## Ga2NAs (R3m, no. 160), S(N) defect, 25% S-doped
PBE results
DOS near E_F (about ±0.4 eV): 0.175 states/eV per atom